crystal; case; theory; remark; result
Nb-doped Cu Σ5 (310)[001] symmetric tilt grain boundary (fcc); solute on the Cu site 2.1 Å away from the interface plane, boundary area of 0.81 nm² per solute atom; r2SCAN meta-GGA; this method missed its lab check; segregation energy from a substitutional site in bulk Cu (negative if bound) -0.42 eV
Si-segregated Cu(111)/wz-AlN(0001) coincidence interface, Al-terminated; interfacial solute density of one atom per 0.72 nm², 13:9 surface cells in coincidence at 13.9°, AlN side strained by -2.2% and -2.2%; r2SCAN meta-GGA; "not checked against measurements; an idealized interface, with no sites tried inside the AlN"; segregation energy from a substitutional site in bulk Cu (negative if bound) (most stable site) -0.29 eV
chromium at the coincidence-lattice interface of copper (111) with the nitrogen-terminated (111) face of TiN; interfacial solute density of one atom per 0.66 nm², 4:3 surface cells in coincidence at 30°, TiN side strained by -2.4% and -2.4%; DFT (PBEsol); "not checked against measurements; an idealized interface, with no sites tried inside the TiN; the two sides sheared, so it depends on the coverage"; segregation energy from a substitutional site in bulk Cu (negative if bound) (most stable site) -1.42 eV
Mg segregated to the coincidence interface between Cu(111) and C-terminated 3C-SiC(-1-1-1); solute on an Cu site, 0.8 Å from the interface, 0.72 nm²/solute, 13:9 matched surface cells, rotated 13.9°, SiC strained by -1.4%/-1.4%; r2SCAN meta-GGA; "not checked against measurements; an idealized interface, with no sites tried inside the SiC"; segregation energy from a substitutional site in bulk Cu (negative if bound) -0.44 eV